According to r²SCAN, Y3TaPd12 (space group P4/mmm) has an average Y Bader charge of 1.72 e, an average Ta Bader charge of 1.61 e and an average Pd Bader charge of -0.57 e.
At the r²SCAN level, Ti5Pd4Pt (space group P4/mmm) shows a DOS at the Fermi level of 0.76 per eV per atom.